DFT results

r2SCAN+rVV10 run on one N2 molecule on a freestanding h-BN monolayer with one hydrogen-passivated nanopore (a six-atom hexagon removed, 6 rim atoms, one H per rim atom), physically adsorbed finished: distance between the center of mass and the sheet midplane = 2.65 Å, radial distance of the mass center from the surface normal through the defect center = 0.67 Å, acute angle between the molecule's axis and the sheet's normal = 70 degrees, molecular Bader charge = -0.01 e, nearest N–H distance (N in the molecule, H in the sheet) = 3.06 Å, shortest distance from the molecule's N to the sheet's N = 3.48 Å